{"compound": "crystalline Ir3Os on amorphous HfO2 with 2 O/nm² between them", "method": "r2SCAN with HSE06 band edges", "remark": "a learned potential made the glass; doubtful", "Φ_Bp [eV]": 2.614}
{"compound": "Eu on CdZnTe2(001)", "method": "DFT (r2SCAN)", "γ_int [J/m²]": -4.55}
{"compound": "P63mc BeO(10-10) on Fm-3m GeTe(100)", "method": "r2SCAN+rVV10 with HSE06 band edges", "barrier height for holes going from BeO to GeTe [eV]": -4.07, "barrier height for electrons going from GeTe to BeO [eV]": 5.25}
{"compound": "NbZn3/AlGaN2 (0001)", "method": "r2SCAN with HSE06 band edges", "remark": "this method failed its lab check", "Φ_Bn [eV]": 2.06, "Φ_Bp [eV]": 2.13}
{"compound": "hexagonal hafnium (0001) contact to cubic magnesium stannide (111)", "method": "r2SCAN+rVV10 with HSE06 band edges", "remark": "this method failed a lab check: a barrier's change between two metals on one substrate", "Φ_Bn [eV]": -0.16, "Φ_Bp [eV]": 0.20}
{"compound": "VPt3/SiGe (110)", "method": "r2SCAN with HSE06 band edges", "remark": "this method failed its lab check", "Φ_Bn [eV]": 0.89, "Φ_Bp [eV]": 0.15}
{"compound": "gallium nitride covered by a-Hf0.7Ti0.3O2", "method": "DFT (r2SCAN)", "remark": "a learned potential made the glass", "ρ (insulator) [g cm⁻³]": 7.440, "high-frequency dielectric constant of the insulator": 4.368}
{"compound": "orthorhombic Cu2SnTe3 (010)/tetragonal niobium phosphide (101) interface", "method": "r2SCAN+rVV10", "work of separation (WoS) [J/m²]": 1.93, "minimum interfacial distance [Å]": 2.19, "contact potential difference Φ(Cu2SnTe3) − Φ(NbP) [eV]": -0.23}